DFT results

r²SCAN+rVV10 gives bis(ethylcyclopentadienyl)ruthenium adsorbed on a full inhibitor layer of butylphosphonic acid (bound by BuPO3H2 → PC4H10O3* + H*; 2.8 per nm²), less one molecule per cell, on w-CoO(0001) with a bridging OH density of 5.7 × 10¹⁴ cm⁻² (Co native oxide model) (surface cell area 1.40 nm²) (remark: not checked against measurements) a molecular adsorption energy (negative if bound) of -1.13 eV.
optB88-vdW//r²SCAN+rVV10 gives tetrakis(ethylmethylamido)hafnium adsorbed on a full inhibitor layer of ethanol (bound by EtOH + OH* → C2H5O* + H2O; 5.9 per nm²), less one molecule per cell, on a-HfO2 with an OH site density of 6.7 sites/nm² (surface cell area 1.19 nm²) (remark: not checked against measurements; crowded by its periodic images; one patch of a glass that a learned potential made) a molecular adsorption energy (negative if bound) of -1.32 eV.